At the hybrid DFT (HSE06) level, zinc-blende GeSi shows a computed smallest direct band-gap energy Eg,dir of 2.62 eV.
At the hybrid DFT (HSE06) level, Sc2Te3 (#70) shows a computed smallest direct band-gap energy Eg,dir of 0.60 eV and a bandgap calculated with spin–orbit coupling (SOC) of 0.25 eV.
According to hybrid DFT (HSE06), CaMgO2 (Pmmn) has a computed smallest direct band-gap energy Eg,dir of 6.03 eV.
At the hybrid DFT (HSE06) level, Ba6SnNb4O18 (R-3m) shows a computed smallest direct band-gap energy Eg,dir of 4.76 eV.